clean (0001) surface of ruthenium, reaction IiPr → C9H15N2* + H* (by C-H scission; IiPr = 1,3-diisopropylimidazol-2-ylidene), simulation cell cross-section 1.01 nm² by RPBE//r²SCAN+rVV10 (remark: not checked against measurements) → reaction energy (from the separated reactants to the adsorbed products, with the surface annealed) 0.00 eV
bare Mo(110), reaction aniline → C6H6N* + H* (by C-H scission), 1.12 nm² cell by optB88-vdW//r²SCAN+rVV10 (remark: not checked against measurements) → reaction energy (from the separated reactants to the adsorbed products) -2.91 eV